Calculated properties

Task: estimate the ωB97M-V/C-PCM//B3LYP-D4 result for Si-F hydrolysis (aq., HF-assisted, SiH2(SiH3)-F cluster for post-halogen-etch Si) (3 further explicit waters, etchant at 1 mol/L, associative path) (remark: this method missed its lab check; the change with temperature is unreliable).
Answer: log10 of the Eyring rate per bond in s⁻¹ (80 °C, 1 mol/L of etchant) 1.5

Task: estimate the r2SCAN ΔSCF on r2SCAN+rVV10 geometries result for an Al atom (in C5H13AlO; bonded to O and 2 C, and to Si of the surface) of reacted AlMe2(OiPr) (inserted into a surface Si-Si bond) on Si(100)-(2×1), with one H on each dimer atom (coverage 0.85 per nm²) (remark: its lab check passed, but had no case like this; its calibration, in a metal, may not carry over; other products may be lower).
Answer: core-level Al 2p3/2 binding energy (from the vacuum level of the adsorbate-free surface, calibrated to one measured line) 77.41 eV

Q: What does r²SCAN give for an O atom (bonded to 3 In and 1 Ga; 3.52 Å from the defect) at an O vacancy (charge 0; the missing O was bonded to 4 In; nearest metals In at 2.0 Å, In at 2.1 Å, In at 2.5 Å, In at 2.5 Å and Ga at 3.5 Å) in low-density a-InGaZnO4 model with ρ = 5.53 g·cm⁻³ (remark: not checked against measurements; a learned potential made the glass; with the core hole its sign may differ)?
A: The initial-state O 1s binding-energy shift (relative to its element's mean in the defect-free film) is 0.56 eV and the initial-state O 1s binding-energy shift (relative to the same atom without the defect) is -0.07 eV.

Task: estimate the ωB97M-V//ωB97X-D3(BJ) result for the gas-phase dissociative electron attachment e⁻ + GaCl(NMe2)2 → GaCl(NMe2) + NMe2⁻ (remark: not checked against measurements).
Answer: thermochemical threshold energy at 0 K 2.63 eV

Q: What does r²SCAN give for an O vacancy near the interface of amorphous Al2O3 on bixbyite In2O3(001) (0.0 Å into the bixbyite In2O3 from interface 1) (remark: one site in one model; one charge is only metastable; the same calculation in HSE06 missed its lab check)?
A: The transition level above valence band of bixbyite In2O3 (+2/+1) is 1.76 eV.

Task: estimate the ωB97X-D3(BJ) result for the product complex in the NiCl + SiH3Cl abstraction channel of the gas-phase NiCl2 + SiH3 reaction (doublet).
Answer: entropy at 298 K and 1 bar relative to the separated reactants -142.6 J/(mol K), Ni-Si distance (additional bond between the two reactants) 2.21 Å, Ni-Si Mayer bond order (additional bond between the two reactants) 0.62, Ni-H distance (additional bond between the two reactants) 1.74 Å, Ni-H Mayer bond order (additional bond between the two reactants) 0.28 and total Hirshfeld charge on the first reactant's atoms -0.30 e

Task: estimate the LAK on r2SCAN geometries result for an O atom (neighbours Ga at 1.85 Å (which has 6 O), Ga at 1.96 Å (5 O), In at 2.01 Å (5 O); 2.88 Å from the defect) at an O vacancy holding one H (charge -1; as H on metal; the missing O was bonded to 1 In and 2 Ga; nearest metals Ga at 1.9 Å, Ga at 2.1 Å, In at 2.2 Å, In at 3.5 Å and Ga at 3.7 Å) in a-In-Ga-O (cation ratio In:Ga = 1:1) (remark: such values missed their lab check; a learned potential made the glass; metals trap two of the electrons, and in HSE06 such forms are almost never as stable as charge +1).
Answer: quadrupole coupling C_Q of ¹⁷O 4.88 MHz and field-gradient asymmetry η 0.24

Q: What does transition-state theory on HSE06-D3(BJ)//r2SCAN+rVV10 give for the reaction [C5H7O2]* + MoO2Cl2 → Cl* + [C5H7O2]MoO2Cl* at a full inhibitor layer of acetylacetone (enol) (bound by Hacac + OH* → C5H7O2* + H2O; 2.0 per nm²), less one molecule per cell, on amorphous TiO2 with 4.1 OH/nm² (1.46 nm² cell, gas at 10 Pa) (remark: not checked against measurements; one patch of a glass that a learned potential made; the product can fall back, so it assumes a further step that takes 1 s; with estimated vibrations)?
A: The log10 of the net rate per site in s⁻¹, ignoring competing reactions (250 °C) is -2.8, the log10 of the net rate per site in s⁻¹, ignoring competing reactions (400 °C) is -5.1 and the log10 of the net rate per site in s⁻¹, ignoring competing reactions (550 °C) is -6.6.

Task: estimate the r2SCAN-D4//ωB97X-D3(BJ) result for gaseous CoCl2(C2H4)⁺ (quintet, cation of: dichloro(ethylene)cobalt) (remark: the triplet is spin-contaminated, so the true gap may differ much; a ground state's spin is unsure).
Answer: electronic energy of the triplet relative to the quintet 0.31 eV

Task: estimate the transition-state theory on r2SCAN-D4//PBE0-D3(BJ) result for the gas-phase reaction PBr3 + H2O → PBr2(OH) + HBr (remark: not checked against measurements; the barrier from the reactants' complex may be much higher).
Answer: log10 of the rate per molecule in s⁻¹ under 100 Pa of the co-reactant (200 °C) -14.5, log10 of the rate per molecule in s⁻¹ under 100 Pa of the co-reactant (300 °C) -11.5 and log10 of the rate per molecule in s⁻¹ under 100 Pa of the co-reactant (400 °C) -9.4

Task: estimate the r2SCAN+rVV10 result for the reaction HfI4 → HfI3* + I* on bare cubic TaN(100), distorted (1.54 nm² cell) (remark: its electronic state is in doubt; the ideal slab's distortion is peculiar to this cell).
Answer: Hf-I distance at the transition state (a bond that the reaction breaks) 4.53 Å, lower bound on the transition state's imaginary frequency 27 cm-1 and zero-point correction to the transition-state energy (relative to the separated reactants) 0.02 eV

Task: estimate the r2SCAN+rVV10 result for a surface Mo atom (bonded to 10 Mo, and to Ga of the adsorbate; level with the adsorbate-free surface's top heavy atom; one of 3 alike) beside reacted GaMe3 (split into CH3Ga (on Mo) and 2 × CH3 (on Mo)) on clean (110) surface of molybdenum (coverage 0.89 per nm²) (remark: other products may be lower).
Answer: shortest bond length Mo-Mo 2.66 Å, longest bond length Mo-Mo 3.22 Å and bond length Mo-Ga (to the adsorbate) 2.58 Å

Task: estimate the GGA-PBEsol result for the Σ3 (110) twist grain boundary in fcc Rh (remark: the same calculation in r2SCAN missed its lab check).
Answer: grain boundary energy 1.370 J/m²

Q: What does LAK on r2SCAN geometries give for an O atom (bonded to 3 Ga at 1.87 to 1.98 Å) in am-Ga2O3 (defect-free, quenched sample 3) (remark: such values missed their lab check; a learned potential made the glass)?
A: The quadrupole coupling C_Q of ¹⁷O is 4.62 MHz.

Q: What does optB88-vdW//rev-vdW-DF2 give for the surface reaction Si2H6* → SiH3SiH2* + H* on the Ni-terminated δ-Ni2Si(100) surface (axes b < a < c) (remark: the same calculation in rev-vdW-DF2 missed its lab check; it probably has a faster way to split)?
A: The activation barrier from the adsorbed reactant is 0.04 eV and the energy of the transition state relative to the gas-phase reactant is -2.67 eV.

Task: estimate the LAK on r2SCAN geometries result for an O atom (bonded to 2 In and 2 Ga at 1.91 to 2.33 Å) in amorphous multicomponent oxide with In, Ga and Zn cations in a mole ratio of 1:2:1 (defect-free, quenched sample 1) (remark: such values missed their lab check; a learned potential made the glass).
Answer: quadrupole coupling C_Q of ¹⁷O -1.55 MHz

Task: estimate the transition-state theory on rev-vdW-DF2//r2SCAN+rVV10 result for the reaction Hf(OiPr)4 → Hf(OiPr)3* + OiPr* (Hf(OiPr)4 = tetraisopropoxohafnium) at a full inhibitor layer of butanethiol (bound by BuSH → C4H9* + S* + ½ H2; 2.7 per nm²) on bare tungsten(110) (1.48 nm² cell, gas at 10 Pa) (remark: not checked against measurements; an unconfirmed saddle; its electronic state is in doubt; the inhibitors move aside, over an unknown barrier; the product can fall back, so it assumes a further step that takes 1 s; with estimated vibrations).
Answer: log10 of the net rate per site in s⁻¹, ignoring competing reactions (150 °C) -9.9, log10 of the net rate per site in s⁻¹, ignoring competing reactions (250 °C) -11.2 and log10 of the net rate per site in s⁻¹, ignoring competing reactions (350 °C) -12.4

Task: estimate the transition-state theory on r2SCAN-D4//ωB97M-V result for the gas-phase reaction Nb(OtBu)5 → Nb(OH)(OtBu)4 + Me2C=CH2 (remark: not checked against measurements).
Answer: log10 of the high-pressure rate constant in s⁻¹ (200 °C) -6.8, log10 of the high-pressure rate constant in s⁻¹ (300 °C) -3.2 and log10 of the high-pressure rate constant in s⁻¹ (400 °C) -0.6

Task: estimate the RPBE + dilute-defect thermodynamics result for Al_Hf in Al3Hf (I4/mmm) (D022 structure) (remark: not checked against measurements).
Answer: effective (Arrhenius) formation energy at 300 °C (stoichiometric crystal) 1.95 eV, effective (Arrhenius) formation energy at 300 °C (0.2 at.% excess Al) 0.00 eV and effective (Arrhenius) formation energy at 300 °C (0.2 at.% excess Hf) 2.93 eV

Task: estimate the RPBE on rescaled PBEsol geometries result for a free-standing 0.46 nm diameter [2-1-10] nanowire of Co (P63/mmc) (4 atoms per repeat, 300 K, current along the wire) (remark: not checked against measurements).
Answer: ballistic conductance 4.36 G₀, ballistic conductance per cross-sectional area 1.91 ×10¹⁵ S/m², ratio to the bulk's ballistic conductance per area 1.79, ratio to the bulk's conductivity (at the same constant relaxation time) 1.75 and share of the ballistic conductance in the majority spin channel 34 %

Q: What does CCSD(T)//PBE0-D3(BJ) give for the gas-phase reaction HfCl3(Me-amd) → HfCl2(Me-amd) + Cl (Me-amd: N,N'-dimethylacetamidinato) (remark: not checked against measurements)?
A: The bond dissociation enthalpy at 298 K is 501.2 kJ/mol.

Task: estimate the PBE0-D3(BJ)//ωB97X-D3(BJ) result for the gas-phase EI fragmentation MnOBr + e⁻ → [MnO]⁺ + Br + 2e⁻ (remark: not checked against measurements).
Answer: thermochemical threshold energy at 0 K 11.77 eV

Task: estimate the GGA-PBEsol result for the (2 2 -1) free surface of MoSi2 (C11b structure, unreconstructed, vicinal to (110), third lowest-energy edge termination in PBEsol at midway chemical potentials, whose least coordinated atom is Mo with 5 neighbours, with 1 fewer Si atom per period than the crystal and its terraces would have) (remark: not checked against measurements).
Answer: surface energy (chemical potentials midway between the pure elements' limits) 2.76 J/m²

Task: estimate the TASK on r2SCAN geometries result for SiGe (space group F-43m) doped with 2.2×10²⁰ cm⁻³ B occupying 0.926% of the Ge sublattice (ordered alloy, periodic array of neutral dopants, at the undoped r2SCAN lattice, no spin-orbit coupling) (remark: the same calculation in HSE06 missed its lab check).
Answer: optical effective mass (undoped host with as many holes in rigid bands) 0.264 m_e and unscreened plasma energy (undoped host with as many holes in rigid bands) 1.07 eV

Q: What does r2SCAN ΔSCF on r2SCAN+rVV10 geometries give for a Si atom (in C4H13N2Si; bonded to H and 2 N, and to N of the surface) of the adsorbed product of the step N-H* + SiH(NMe2)3 → N-SiH(NMe2)2* + HNMe2 on β-Si3N4 (0001) facet functionalized with NH2 at 6.0/nm² and NH at 6.0/nm² (coverage 0.67 per nm²) (remark: not checked against measurements; the product may have lower forms)?
A: The core-level Si 2p3/2 binding-energy shift (relative to Si bonded to H and 3 N in gaseous SiH(NMe2)3) is -1.04 eV, the initial-state part of the Si 2p3/2 shift (relative to Si bonded to H and 3 N in gaseous SiH(NMe2)3) is -0.10 eV and the final-state (screening) part of the Si 2p3/2 shift (relative to Si bonded to H and 3 N in gaseous SiH(NMe2)3) is -0.94 eV.

Q: What does r2SCAN on HSE06 geometries give for F on O's site next to F on O's site in alpha-quartz SiO2 (P3221) (charge -1, spin 1/2, about C1 symmetry, nucleus: F with 1 Si at 1.58 Å, part of the defect, 3.09 Å from the atom with the most spin) (remark: this charge is never the stable one; in a test radical the isotropic part was over 25% off the all-electron value)?
A: The isotropic ¹⁹F hyperfine coupling a is -0.73 MHz and the axial ¹⁹F hyperfine coupling b (A∥ = a + 2b) is 0.93 MHz.

Q: What does ωB97M-V/C-PCM//B3LYP-D4 give for the Ge(GeH3)3-H + H2O2 reaction (Ge–H oxidation, aqueous, Ge cluster model) (3 further explicit waters, etchant at 1 mol/L, one-step oxidation) (remark: this method missed its lab check; B3LYP-D4 and ωB97M-V disagree, so the saddle may be misplaced; probably too high, as this functional overestimates saddles with a long O-O bond; ωB97M-V's barriers for Ge and SiGe are far above those from measured etch rates)?
A: The Gibbs energy barrier at 25 °C (largest rise from the reactants or any minimum reached first) is 164.3 kJ/mol and the log10 of the Eyring rate per bond in s⁻¹ (25 °C, 1 mol/L of etchant) is -16.0.

Task: estimate the ωB97M-V//r2SCAN+rVV10 result for the reaction Hf* + 2 AlCl3(g) → [2 Al in Hf's place, with 2 Cl adsorbed]* + HfCl4(g) at a top Hf atom (originally bonded to 6 O) on bare monoclinic HfO2(-111) (1.31 nm² cell) (remark: not checked against measurements).
Answer: reaction energy of the conversion -3.08 eV

Q: What does r2SCAN+rVV10 give for a gain peak (mostly the O-H stretch of OH bonded to Hf) in the infrared difference spectrum (after less before, reacting groups only, field normal to the surface, 20 cm-1 line width) of the step O-HfCl3* + H2O → O-HfCl2(OH)* + HCl (earlier: HfCl4 binds at O-H and loses Cl as HCl) on hydroxylated α-Al2O3(0001) with a bridging OH density of 15.3 nm⁻² (1.4 nm² cell) (remark: not checked against measurements; the product may have lower forms)?
A: The infrared intensity gained (per cell, as that of one line of the same height) is 43 km/mol.

Task: estimate the HSE06 on r2SCAN geometries result for an In atom (bonded to 6 O; 3.76 Å from the defect) at an O vacancy holding one H (charge -1; as H on metal; the missing O was bonded to 3 In and 1 Ga; nearest metals In at 1.7 Å, Ga at 2.2 Å, In at 2.2 Å, Ga at 2.5 Å and Ga at 3.5 Å) in a-In-Ga-O (cation ratio In:Ga = 2:1) (remark: such values missed their lab check, which had only other elements; a learned potential made the glass; metals trap two of the electrons, and in HSE06 such forms are almost never as stable as charge +1).
Answer: quadrupole coupling C_Q of ¹¹⁵In 67 MHz

Task: estimate the r2SCAN+rVV10//rev-vdW-DF2 result for the reaction Al(CH3)Cl2* → Al(CH3)Cl* + Cl* on Al/Ir-terminated IrAl(110) (remark: this method puts whole depositions too far uphill).
Answer: reaction energy (each species adsorbed separately) 0.03 eV

Q: What does PBEsol + dilute-defect thermodynamics give for Al vacancy in OsAl (Pm-3m) (remark: not checked against measurements)?
A: The effective formation energy at low temperature (stoichiometric crystal) is 3.46 eV.